vacancy of S beside a vacancy of S across the layer in free-standing monolayer SnS (puckered)
functional: r²SCAN+rVV10
remark: not checked against measurements
formation energy when neutral (from α-S): 4.14 eV
formation energy when neutral (Sn-rich): 2.60 eV
formation energy when neutral (S-rich): 4.14 eV

Pt2Si [I4/mmm], interstitial O
functional: DFT-PBEsol
remark: not checked against measurements
formation energy relative to that of O's most stable site (extreme Pt-rich limit, where a native defect costs no energy): 0.26 eV
formation energy relative to that of O's most stable site (extreme Si-rich limit, where a native defect costs no energy): 1.80 eV
formation energy relative to that of O's most stable site (chemical potentials midway between their two extremes): 1.03 eV

NbSi₂ [P6₂22], off-center P on the Nb site
functional: RPBE
remark: not checked against measurements
formation energy relative to that of P's most stable site (extreme Nb-rich limit, where a native defect costs no energy): 6.27 eV
formation energy relative to that of P's most stable site (extreme Si-rich limit, where a native defect costs no energy): 0.00 eV
formation energy relative to that of P's most stable site (chemical potentials midway between their two extremes): 3.12 eV

pristine (010) facet of Pnma NiSi (smallest lattice constant b), C atom (in C3H5O; bonded to O and C, and to Si and Ni of the surface) of reacted EtCOOH (split into C3H5O (on Ni and Si) and OH (on Si)), adsorption density 0.89 nm⁻²
functional: RPBE ΔSCF on r²SCAN+rVV10 geometries
remark: its lab check passed, but had no case like this; the thin slab distorts; the surface is metastable, as it has a lower form; other products may be lower
core-level C 1s binding energy (from the Fermi level, calibrated to one measured line): 284.28 eV

interstitial Cu in a-SiCN:H with 39 at.% H, charge state +1, averaged over cells
functional: PBEsol on r²SCAN geometries
remark: not checked against measurements; the glass is a bond-switching model
barrier to migrate 10 Å from its lowest site: 1.40 eV

Cu2O(100) with 5.6 bridging OH per nm² (a model of copper's native oxide), reaction O-[C4H12NSi]* + MoCl5 → O-MoCl4* + [C4H12NSi]Cl at a full inhibitor layer of bis(dimethylamino)dimethylsilane (bound by SiMe2(NMe2)2 + H* → SiC4H12N* + C2H7N; 1.4 per nm²), 1.43 nm² cell, gas at 10 Pa
functional: transition-state theory on rev-vdW-DF2//r²SCAN+rVV10
remark: not checked against measurements; with estimated vibrations
log10 of the net rate per site in s⁻¹, ignoring competing reactions (250 °C): -5.3
log10 of the net rate per site in s⁻¹, ignoring competing reactions (400 °C): -2.8
log10 of the net rate per site in s⁻¹, ignoring competing reactions (550 °C): -2.2

the reaction AlH(EtCp)* → AlH* + (EtCp)* on Al/Ir-terminated IrAl(110)
functional: harmonic transition-state theory on optB88-vdW//rev-vdW-DF2
remark: the same calculation in rev-vdW-DF2 missed its lab check on barriers
log10 of the forward rate constant in s⁻¹ (200 °C): 9.8
log10 of the forward rate constant in s⁻¹ (300 °C): 10.5
log10 of the forward rate constant in s⁻¹ (400 °C): 10.9
log10 of the backward rate constant in s⁻¹ (300 °C, per site at unit coverages): 9.1

CsCl-type RuAl(110) with 7.9 B/nm² at its interface with another CsCl-type RuAl(110), bottom-up layer sequence, 0° between close-packed rows
functional: DFT-r2SCAN
remark: this method missed its lab check; an idealized interface; it has moments that may be an artifact
work of separation (at the weakest cut): 4.52 J/m²